[r2SCAN] interstitial F in amorphous InGaZnO4, charge -1, as a fluoride ion, with F bonded to In at 2.12 Å, Zn at 2.23 Å, In at 2.28 Å (remark: a learned potential made the glass): highest harmonic vibrational frequency of the defect atoms (host fixed) = 420 1/cm, Bader charge of that F = -0.80 e